Computed values

With LDA, we obtain for TiO$_{2}$ (anatase, 8 f.u.) with Y on 2 of the Ti sites and F on 2 of the O sites (lowest arrangement found, stress-free, space group P-1, the ideal anatase cell's axes a ≤ b) (remark: the same calculation in r2SCAN+rVV10 missed its lab check; the anatase cell is partly reconstructed) a soft-mode dielectric strength normalised to the sum over all polar phonons (E ∥ c) of 0.21. Calculations on IrO2 [P42/mnm] (rutile-type structure, in tension along [110], other stresses relaxed) with PBEsol yield a true stress at 1% elongation of 4.51 GPa, a true stress at 2.5% elongation of 10.7 GPa, a true stress at 5% elongation of 19.5 GPa, a true stress at 7.5% elongation of 26.6 GPa, a true stress at 10% elongation of 32.1 GPa and a true stress at 12.5% elongation of 35.8 GPa. Calculations on the band of the torsion of OH bonded to Si (one mode per cell) at the reacting site after the step O-HfCl3* + glycol → O-HfCl2(OCH2CH2OH)* + HCl (earlier: HfCl4 binds at O-H and loses Cl as HCl) on Q³ α-cristobalite SiO$_{2}$(101) surface (4.9 SiOH nm⁻²) (1.6 nm² cell) with rev-vdW-DF2 (remark: not checked against measurements; the product may have lower forms) yield a surface-normal component of the infrared intensity per cell of 4.6 km/mol. With r2SCAN molecular dynamics, we obtain for the recoil ejection of HfF from the surface of hydroxylated monoclinic HfO2(-111), with 2.3 terminal OH and 2.3 bridging OH per nm², then modified (OH replaced by F: 3.1 per nm²) (kick along the outward normal to the group HfF as a whole with ligands that it shared with its neighbours, which has 6 Hf-O and 1 F-Hf bonds to the surface and whose Hf lies 2.66 Å below the highest atom, 1.31 nm² cell at 0 K, one trajectory after a recoil of 22.49 eV) (remark: may be off, as the trajectory didn't conserve energy well) a ΔE$_{pot}$ at 11.8 fs of 1.96 eV, a ΔE$_{pot}$ at 23.8 fs of 4.16 eV, a ΔE$_{pot}$ at 35.8 fs of 6.06 eV, a ΔE$_{pot}$ at 49.3 fs of 7.86 eV, a ΔE$_{pot}$ at 65.8 fs of 10.16 eV and a ΔE$_{pot}$ at 82.3 fs of 11.38 eV. Calculations on the reaction N-Ta(NtBu)(NEt2)2* + H → N-Ta(NtBu)(NEt2)* + HNEt2 (ligand's removal by a hydrogen atom; following N-H* + Ta(NtBu)(NEt2)3 → N-Ta(NtBu)(NEt2)2* + HNEt2; the grafted Ta is bonded to one N of the surface) on θ-TaN(0001), with a full layer of NH in the places of the next N (0.89 nm² cell) with r2SCAN+rVV10 (remark: not checked against measurements; its electronic state is in doubt) yield a reactant adsorption energy (negative if bound) of -1.16 eV, an E$_{rxn}$ (separated products vs. separated reactants) of -2.21 eV, a ΔE$_{rxn}$ from the separated reactants to the separated products, at the most favourable site found of -2.26 eV, a reaction energy from separated reactants to adsorbed products, before desorption of -3.12 eV and a desorption energy of the gaseous product of 0.91 eV. With ωB97M-V//ωB97X-D3(BJ), we obtain for the gas-phase dissociation LaH(OEt)2⁺ (rearranged) → LaH(OEt) + OEt⁺ (rearranged) (remark: not checked against measurements) a dissociation energy D_0 of 4.24 eV. With r²SCAN, we obtain for H at an interstitial site near the interface between (11$\bar{2}$0)-oriented 4H-SiC and its SiO$_{2}$ overlayer (2.2 Å into the amorphous SiO2 from interface 1, bonded to 1 O at charge +1, bonded to 1 O at charge -1) (remark: one site in one model; one charge is only metastable; includes a wider rearrangement of the stack; the defect moves or rebonds away from this site; the H stays a proton, with its electrons on the stack's own atoms; its depth differs with its charge; the same calculation in HSE06 missed its lab check) a thermodynamic transition level ε(+1/0) relative to the 4H-SiC valence band maximum of 3.32 eV. Calculations on the Si-Si bond of the silicon cluster model SiH$_{3}$-SiH$_{3}$ undergoing oxidation by HO$_{2}$⁻ in aqueous solution (2 further explicit waters, etchant at 1 mol/L, an alternative to the lowest path found, multistep oxidation) with DLPNO-CCSD(T)/CBS//B3LYP-D4 plus ωB97M-V/SMD solvation (remark: this method missed its lab check) yield a Δ‡G at 25 °C (greatest increase from the reactants or any preceding local minimum) of 50.2 kJ mol⁻¹. Calculations on an In atom (neighbours O at 2.09, 2.12, 2.14 and 2.22 Å; H at 1.79 Å; nearest metal Zn at 3.03 Å; 1.79 Å from the defect) at an O vacancy with one H 2.5 Å away (charge -1; as H on metal; the missing O was bonded to 2 In, 1 Ga and 1 Zn; the metals nearest to the vacant site are In at 1.8 Å, In at 1.9 Å, Ga at 2.3 Å, Zn at 2.5 Å and Zn at 3.7 Å) in amorphous indium gallium zinc oxide with an atomic ratio of In:Ga:Zn = 1:3:2 with LAK on r2SCAN geometries (remark: such values missed their lab check, which had only other elements; a learned potential made the glass; metals trap two of the electrons, and in HSE06 such forms are almost never as stable as charge +1) yield a C_Q(¹¹⁵In) of -105 MHz and a η$_{Q}$ of 0.62. Calculations on Y at the Al position neighboring Zn at the Al position in wurtzite aluminum nitride (charge +1, spin 1, about C1 symmetry, nucleus: Al with 4 N at 1.87 to 1.91 Å, 4.34 Å from the atom with the most spin) with DD-PBE0 on HSE06 geometries (remark: the isotropic part lacks core polarization) yield an a$_{iso}$(²⁷Al) of -12.2 MHz and an axial part b of the aluminum-27 hyperfine interaction (A∥ = A$_{iso}$ + 2b) of 0.58 MHz. Calculations on pyridine adsorbed on Ge(100)-(2×1), with one SH and one H on each dimer, and every SH on the same side of the row (coverage 0.78 per nm², reacted: C5H6N (with H from the surface, unbound)) with rev-vdW-DF2//r2SCAN+rVV10 (remark: not checked against measurements; other products may be lower) yield a reaction energy for chemisorption from the gas, with reaction at the surface (negative = exothermic) of -0.70 eV. With HSE06 (partly with r2SCAN force constants) + T-matrix and Boltzmann transport, we obtain for As at the In position in rhombohedral indium gallium zinc oxide [R3m, #160] (ordered model, neutral, 1e20 defects/cm³) (remark: the same calculation in r2SCAN missed its lab check; the real, disordered material conducts heat much less well) a phonon thermal conductivity parallel to the c-axis at T = 300 K of 15.8 W m⁻¹ K⁻¹.